DFT results

| Formula | Symmetry | Case | Functional | Remark | ⁹¹Zr anisotropic hyperfine coupling constant b (A∥ = a + 2b) [MHz] |
|---|---|---|---|---|---|
| monoclinic ZrO2 | - | substitutional aluminum on the zirconium site complexed with substitutional nitrogen on the oxygen site, charge +1, spin 1/2, on the O site with 3 Zr at a mean 2.09 Å, about C1 symmetry, nucleus: Zr with 6 O at 2.03 to 2.30 Å and 1 N at 2.24 Å, 2.24 Å from the atom with the most spin | DD-PBE0 on HSE06 geometries | this charge is never the stable one; the isotropic part lacks core polarization | 0.59 |
| ZrHfO4 | Pc, No. 7 | substitutional scandium on the hafnium site complexed with substitutional silicon on the hafnium site, polar orthorhombic phase, Hf and Zr in alternate (001) planes, charge 0, spin 1/2, about C1 symmetry, nucleus: Zr with 7 O at 2.04 to 2.34 Å, 3.53 Å from the atom with the most spin | DD-PBE0 on HSE06 geometries | a lower, rearranged state exists; the isotropic part lacks core polarization | -0.20 |